Computed values

Compound  Symmetry  Case  Functional  Result
CN₂TiV₂  P-6m2, hexagonal  keeping the TiW₂CN₂ lattice  DFT-r2SCAN  density of states within about 0.2 eV of the Fermi level 0.407 states/eV per atom; spin polarisation near the Fermi level -61.19 %; largest spin moment on one atom 0.526 μB
N₂TaV  Imm2, orthorhombic  -  DFT-PBEsol  bulk modulus 355 GPa
zinc-blende AlP  F-43m  -  DFT-r2SCAN  volume 20.5 Å³/atom
AsCNbTi  P4/mmm, tetragonal  -  revPBE  calculated band gap 0.00 eV